Simulation summary

| Crystal | System | Method | Remark | log₁₀ of uptake rate on TiN(100) over SiO₂ (lower limit, 150 °C) | log₁₀ of uptake rate on TiN(100) over SiO₂ (lower limit, 250 °C) | log10 of the TiN(100)/SiO₂ uptake rate ratio, upper limit, at 150 °C | log10 of the TiN(100)/SiO₂ uptake rate ratio, upper limit, at 250 °C |
|---|---|---|---|---|---|---|---|
| uncovered TiN(100) compared with amorphous SiO₂ having an OH density of 4.1 nm⁻² | initial uptake of tricarbonyl(cycloheptatriene)molybdenum after the inhibitor (dimethylamino)trimethylsilane (100 Pa; a layer with a one-molecule gap in each cell wherever it stays), precursor at 10 Pa | transition-state theory on optB88-vdW//r²SCAN+rVV10 (no better than guessing on published processes) | r2SCAN+rVV10 missed its lab check on sticking probabilities; first steps on ideal surfaces, not a film's selectivity; one patch of a glass that a learned potential made; the limits are for a further step that takes 1 s or no time; the slab has a lower form; this approach missed its lab check on selectivity; uptake on SiO2 is rough; uptake on TiN(100) may be too high | 10.8 | 9.8 | 14.4 | 15.1 |